First-principles data

| formula | space group | theory | calculated onset energy in excess of the band gap E_g [eV] | photon energy at which the direct absorption coefficient reaches 10 μm⁻¹ [eV] | α at 589 nm (direct transitions only) [per μm] | theoretical maximum power conversion efficiency of a 0.5 μm thick solar cell from direct absorption [%] |
|---|---|---|---|---|---|---|
| Bi₃AlS₆ | Cmc2₁, No. 36 | r2SCAN+rVV10 shifted to the HSE06 gap | 0.22 | 2.61 | 0.00 | 12.2 |